rev-vdW-DF2 predicts that the band of the O-H stretch of OH bonded to Si (the lower in wavenumber of 2 such; one mode per cell) at the reacting site after the step Hf-O-H* + HfCl4 → Hf-O-HfCl3* + HCl (earlier: HfCl4 binds at O-H and loses Cl as HCl, then H2O replaces the grafted group's Cl with OH, releasing HCl (three times)) on α-cristobalite SiO2(101) with 4.9 single silanols per nm² (1.6 nm² cell) (remark: such values missed their lab check in r2SCAN+rVV10; the product may have lower forms) has a harm. freq. of 3600 1/cm.
ωB97M-V//ωB97X-D3(BJ) predicts that the NiO⁻ + H dissociation channel of electron attachment to an isolated Ni(O)H molecule (remark: not checked against measurements; unsure, as CCSD(T) disagrees; a ground state's spin is unsure) has a minimum energy thermochemically required for the reaction at 0 K of 0.79 eV.
rev-vdW-DF2//r2SCAN+rVV10 gives the reaction N-AlMe(OiPr)* + N → N-AlMe(OCMe2)* + NH (hydrogen abstraction by a radical; following N-H* + AlMe2(OiPr) → N-AlMe(OiPr)* + CH4; the grafted Al is bonded to one N and one NH2 of the surface) on (10-10) surface of AlN with one NH2 group on each outermost aluminum atom and one hydrogen atom on each outermost nitrogen atom (in-plane supercell area of 0.93 nm²) (remark: not checked against measurements; no other adsorption site was searched) an E_ads before reaction (negative = bound) of -0.14 eV.
rev-vdW-DF2//r2SCAN+rVV10 predicts that the reaction Hf* + 4 F* + 4 SiBr4(g) → Hf vacancy + HfBr4(g) + 4 SiFBr3(g) at a top Hf atom (originally bonded to 5 F and 1 O) on amorphous-phase HfO2, θ(F) = 6.7 nm⁻² (surface area of 1.19 nm² per cell) (remark: r2SCAN+rVV10 missed its lab check on which materials etch; one patch of a glass that a learned potential made; the surface is metastable, as it has a lower form) has an overall reaction energy per removed atom of 2.36 eV.
CCSD(T)//ωB97X-D3(BJ) predicts that the VO⁻ + F dissociation channel of electron attachment to an isolated VOF molecule (remark: not checked against measurements; some of this molecule's thresholds have a large triples correction; spin-contaminated) has a minimum energy thermochemically required for the reaction at 0 K of 4.54 eV.
ωB97M-V/SMD//B3LYP-D4 predicts that the aqueous oxidation of the Si-C bond of Si(OH)3-CH2SiH3 (a cluster model of SiC or SiCO) by H2O2 (extra explicit H2O: 3, etchant: 1 mol/L, reaction type: multistep oxidation) (remark: this method missed its lab check) has a ΔE_elec of the reactant complex vs. separated reactants of -43.2 kJ mol⁻¹, an electronic energy change from the isolated reactants to the first TS (silicon–oxygen bond formation and 2 hydrogen transfers) of 37.6 kJ mol⁻¹, an electronic energy of INT (adduct) relative to infinitely separated reactants of 28.1 kJ mol⁻¹, an electronic energy of the second transition state relative to the separated reactants (C-O forms, Si-C breaks, O-O breaks and H transfer) of 106.9 kJ/mol and a ΔE_el(separated reactants → product complex) of -356.9 kJ mol⁻¹.
HSE06 (partly with r2SCAN force constants) + T-matrix and Boltzmann transport predicts that Co(Si) in zinc-blende SiC (+1 charge state, 1 × 10²⁰ defects per cm³, excluding phonon scattering by free carriers) (remark: the same calculation in r2SCAN missed its lab check on dopants that give free carriers; the defect's scattering is probably a little low; may not be converged in the phonon mesh; from a small supercell, whose images affect the defect strongly) has a loss of lattice thermal conductivity (LTC) at 300 K of 47 % and a defect contribution to the thermal resistivity at 300 K of 1.7 m K/kW.
r2SCAN gives the Σ51 (551)[1-10] symmetric tilt grain boundary in rock-salt MgO (remark: not checked against measurements) a single-crystal cleavage work parallel to the boundary planes of 6.08 J m⁻².
r2SCAN ΔSCF on r2SCAN+rVV10 geometries predicts that a C atom (in C4H12N2Sn; bonded to 3 H and N; one of 4 alike) of reacted Sn(NMe2)4 (split into C4H12N2Sn (on W) and 2 × C2H6N (on W)) on clean (110) surface of tungsten (adsorbed at a surface density of 0.88 × 10¹⁴ per cm²) (remark: not checked against measurements; other products may be lower; the hole is probably overscreened in this small cell; a charge-transfer final state, so the main line may lie higher) has a C 1s binding energy shift with respect to C bound to 3 H and one N in gas-phase TDMASn after adding the work function of the adsorbate-free surface of 0.08 eV and a final-state (screening) part of the C 1s shift (relative to C bonded to 3 H and N in gaseous Sn(NMe2)4, after adding the adsorbate-free surface's work function) of -1.53 eV.
rev-vdW-DF2 gives Si-terminated HfSi(210) (lattice constants b < c < a) with adsorbed HCN (remark: this method missed its lab check) an adsorption energy E_ads (negative = bound) of -1.78 eV and an E_form (ref. CH4(g), NH3(g), H2(g)) of 1.43 eV.
r2SCAN+rVV10 predicts that the etch step (*Ge)2SiF2 + HF(g) + H2O(g) → (*Ge)SiF3 + *GeH + H2O(g) (HF breaking the Si-Ge back bond, with H2O as the proton's relay; once the site has reacted with 1 HF) on H-terminated Si0.5Ge0.5(100)-(2×1) surface with one H per dimer atom (Si site with initial d(Si–F) = 1.60, 1.60 Å and d(Si–Ge) = 2.37, 2.37 Å, 1.22 nm² supercell) (remark: one random arrangement of the alloy; the saddle covers only a later part of the step) has a r(Si-F) at the TS, bond formed of 1.62 Å, a r(O-H) at the TS, bond formed of 0.99 Å, a r(Ge-H) at the TS, bond formed of 2.01 Å, an interatomic F-H distance in the activated complex (bond cleaved by the reaction) of 2.65 Å, an interatomic O-H distance in the activated complex (bond cleaved by the reaction) of 1.09 Å and an interatomic Si-Ge distance in the activated complex (bond cleaved by the reaction) of 3.00 Å.
optB88-vdW//rev-vdW-DF2 gives bond cleavage in adsorbed AlH(N(CH3)2) yielding the adsorbates AlH and N(CH3)2 on aluminum-terminated RuAl(100) (remark: the same calculation in rev-vdW-DF2 missed its lab check) an activation energy from the adsorbed reactant of 1.05 eV.
r2SCAN predicts that Cl(i) in cubic ZrN (space group Fm-3m) (most stable site, Cl takes a site of N and pushes that atom out, Cl next to 4 N and 6 Zr, host N displaced off the lattice sites, Cl taken from Cl2 gas) (remark: not checked against measurements; the small cell strains the interstitial, raising its energy) has an E_sol (no ZPE) of 6.39 eV and a solution energy E_sol including zero-point energy of 6.44 eV.
LAK on r2SCAN geometries gives a Zn atom (neighbours O at 1.91, 1.97 and 1.99 Å; nearest metal In at 3.00 Å; 1.96 Å from the defect) at an O vacancy holding one H (charge 0; as H on metal; the missing O was bonded to 1 In, 1 Ga and 1 Zn; nearest metals In at 1.8 Å, Zn at 2.0 Å, Ga at 2.3 Å, In at 3.7 Å and Zn at 4.1 Å) in a-InGaZnO4 at a low density of 4.75 g/cm³ (remark: not checked against measurements; a learned potential made the glass; the isotropic part lacks core polarization; this form is never the stable one in HSE06) a ⁶⁷Zn Fermi contact coupling constant of 71.8 MHz, a smallest-magnitude principal value of the ⁶⁷Zn hyperfine tensor of 64.7 MHz, an intermediate-magnitude ⁶⁷Zn A-tensor principal component of 66.9 MHz and a largest-magnitude principal value of the ⁶⁷Zn hyperfine tensor of 83.8 MHz.
r2SCAN+rVV10 predicts that the ligand transfer F* + Hacac → acac* + HF, which hands acac to a top Zr atom (originally bonded to 5 F and 3 O) on surface-fluorinated monoclinic ZrO2(-111) (F coverage: 18.0 atoms/nm²) (surface area of 1.33 nm² per cell) (remark: other bonds change too; the starting site has a lower form; the surface is metastable, as it has a lower form) has a zero-point energy correction to the reaction energy, from separated reactants to separated products of -0.04 eV.
optB86b-vdW on r2SCAN geometries gives Mg on Ti's site in TiSi2 (space group Fddd) (remark: not checked against measurements) a Mg impurity formation energy, referenced to bulk Mg and bulk Ti of 2.91 eV.
ωB97M-V/SMD//B3LYP-D4 predicts that the P-O bond-breaking step in PSG wet etching by water alone (cluster model PO(OH)2-OPO(OH)2) (neat H₂O, direct path not via an adduct, 3 added explicit H₂O) (remark: this method missed its lab check) has a ΔE‡_elec(gas) contribution to ΔG‡ (25 °C) of 157.5 kJ mol⁻¹, a continuum solvation correction ΔΔG_solv to the free-energy barrier at 25 °C of -51.7 kJ mol⁻¹, a vibrational zero-point term in the activation Gibbs energy at T = 25 °C of -3.5 kJ mol⁻¹, a thermal enthalpy term in the activation free energy at 25 °C of -1.3 kJ mol⁻¹ and an entropic component of the activation free energy (−TΔS, 25 °C) of 2.3 kJ mol⁻¹.
optB88-vdW on rev-vdW-DF2 geometries predicts that an ordered monolayer of the thiol C12H23F3S (R-SH → RS* + H*, R = 12,12,12-trifluorododecyl, H* on a surface anion) on bare Cu2O(111) surface (2-molecule cell, 2.15 molecules/nm²) (remark: not checked against measurements; a non-stoichiometric surface may be more stable; includes a rearrangement of the surface) has an energy change per molecule on reaction of the gas with the uncoated surface (negative if energy is released) of -3.33 eV.
PBEsol gives an α-In2Se3-type monolayer of Ga2S3 in its polar form (the polar form is taken with its fourfold metal below and sixfold above, in an applied vertical field D/ε0, positive upward, atoms held fixed) (remark: not checked against measurements) a calculated band gap under an applied electric field of 2 V/nm of 1.683 eV.
r2SCAN on HSE06 geometries predicts that a vacancy of In in bixbyite In2O3 (space group Ia-3) (charge 0, spin 1/2, on the In site with 6 O at a mean 2.19 Å, about C2 symmetry, nucleus: O with 4 In at 2.16 to 2.23 Å, 2.78 Å from the atom with the most spin, mean of 2 alike) (remark: in a test radical the isotropic part was over 25% off the all-electron value) has a ¹⁷O isotropic hyperfine coupling constant of -5.94 MHz and a ¹⁷O anisotropic hfi parameter (A∥ − a)/2 of -3.89 MHz.
optB88-vdW//rev-vdW-DF2 predicts that the reaction Mo(HN(CH3)2)(N(CH3)2)(NH2)* → Mo(N(CH3)2)(NH2)* + HN(CH3)2* on Mo/N-terminated β-Mo2N(001) (remark: this method puts whole depositions too far uphill) has a reaction energy for separately adsorbed reactants and products of -0.22 eV.
PBEsol + defect scattering theory predicts that Ru(Co) in cubic CoSi (space group P213) (remark: not checked against measurements; only the initial slope, as a whole at.% may add far less) has a residual resistivity per atomic percent in the dilute limit of 350 μΩ cm per at.%.
rev-vdW-DF2//r2SCAN+rVV10 predicts that the reaction HF(g) → HF(surface, split or whole) on fluorinated wurtzite ZnO(0001) (5.6 bridging F/nm²) after adsorption of 1.8 HF/nm² (surface area of 1.08 nm² per cell) (remark: not checked against measurements; a rebuilt layer, which a real surface needn't reach; the polar slab has an unscreened field) has a mean ΔE_rxn from zero up to this coverage of -1.40 eV and a coverage-averaged reaction energy, 0.9 nm⁻² → this coverage of -1.30 eV.
PBE0-D3(BJ)//ωB97X-D3(BJ) gives dissociative electron ionisation of isolated CF3OCHF2 (products: CHF2O, CF3⁺, 2 e⁻) (parent molecule: difluoromethyl trifluoromethyl ether) a minimum energy thermochemically required for the reaction at 0 K of 13.30 eV.